## Sr4Ba2N3H3 [C2/m], under biaxial strain of +0.5% in the (010) plane
DFT (r2SCAN) results
calculated direct gap Eg,dir: 2.034 eV

## wolframite NbInO4, ε_[010] = +0.5%, uniaxial
GW (G₀W₀@HSE06) results
calculated direct gap Eg,dir: 5.345 eV
median optical excitation energy: 9.359 eV